Simulation summary

At the PBE level, CuInAl [Amm2] (+1.5% uniaxial strain along [100], other dimensions held) shows a density of states within about 0.4 eV of the Fermi energy of 0.350 states/eV per atom, an E_strained − E_unstrained of 1.364 meV per atom and an applied uniaxial stress (σ > 0 for tension) of 1.794 GPa. At the BLYP level, LaYCo6Sn4 [P6/mmm] (remark: doubtful) shows a density of states within about 0.4 eV of the Fermi energy of 0.921 states/eV per atom.